With DFT (PBEsol), we obtain for tetragonal Cu<sub>2</sub>BeI<sub>4</sub> (No. 121) a lowest zone-centre optic mode frequency (negative when imaginary) of 52.56 cm-1. With DFT (PBEsol), we obtain for a (10-10)-oriented slab of EuMg<sub>2</sub> (thickness ≈ 11 Å) a vacuum work function of 2.99 eV. With MS-B86bl, we obtain for the (001) surface of In3Se2S2 (C2/m) (13.3 Å film) (remark: doubtful: it includes the strain energy of another functional's geometry) a surface energy of 0.12 J/m^2. Calculations on the (100) surface of La5GaSe4 (I4/m) (9.6 Å film) with MACE-MPA-0 (machine-learned potential) yield a surface energy of 0.78 J/m^2. With PET-OMAD-S (machine-learned potential), we obtain for a neutral La-site vacancy (V<sub>La</sub>) (16-fold site) in cubic Al<sub>2</sub>Ru<sub>3</sub>La<sub>5</sub> (No. 199) (relative to the pure elements, supercell of 40 atoms) an E<sub>form</sub> of 2.87 eV. Calculations on a sheet of MgSc2Br6 (C2/m) (3 layers) with DFT (r2SCAN) yield a vacuum work function of 3.64 eV. With DFT (r2SCAN), we obtain for a Zr-on-Ti substitution (Zr<sub>Ti</sub>) (12-fold site) in tetragonal Ti<sub>3</sub>B<sub>2</sub> (No. 127) (1/18 substitution) an electronic density of states near the Fermi level (within about 0.4 eV) of 0.905 states/eV per atom. Calculations on tetragonal AuMg<sub>2</sub>BaSi (No. 107) with DFT (PBEsol) yield an electronic density of states near the Fermi level (within about 0.4 eV) of 0.425 states/eV per atom. Calculations on a vanadium-on-Ge substitution in tetragonal GeS<sub>2</sub> (No. 137) (1/8 substitution) with DFT (LDA) yield a total spin moment m<sub>s</sub> of the cell of 1 μB and a largest on-site spin moment of 0.829 μB. Calculations on the monoclinic AlIn<sub>4</sub>P<sub>2</sub>Sb<sub>3</sub> (100) surface (No. 5) (19.5 Å thick film) with hybrid DFT (HSE06) yield an ionization potential (IP) of 4.53 eV. With DFT (PBEsol), we obtain for a Ca-on-Na substitution (Ca<sub>Na</sub>) in trigonal NaCsPH (No. 156) (1/9 substitution) (remark: doubtful: the result may have an error that comes from the set-up or the analysis) a largest on-site spin moment of 0.096 μB. With DFT (PBEsol), we obtain for orthorhombic AlGaNAs (No. 31) a bulk modulus B<sub>0</sub> of 109 GPa. Calculations on the trigonal AlGeO<sub>3</sub> (10-10) surface (No. 162) (4.2 Å thick film) with DFT (PBEsol) yield a conduction band minimum below the vacuum level of 3.79 eV. Calculations on the (311) surface of α-Sn (Fd-3m) (5.9 Å film, hydrogen-capped) with hybrid DFT (HSE06) yield a calculated band-gap energy of 1.99 eV. Experiment gives bulk Sn (α (gray tin), Fd-3m) a band gap of 0.0 eV (zero-gap). Calculations on a Sb-on-Ta substitution (Sb<sub>Ta</sub>) (site 4 of 4) in a sheet of WTa<sub>4</sub>Se<sub>10</sub> (1/8 substitution) with hybrid DFT (HSE06) yield an electronic density of states near the Fermi level (within about 0.4 eV) of 0.268 states/eV per atom. With r2SCAN+rVV10, we obtain for the hexagonal Cu<sub>2</sub>CaSi (10-10) surface (No. 194) (3.5 Å thick film) (remark: doubtful) an electronic density of states near the Fermi level (within about 0.2 eV) of 0.330 states/eV per atom.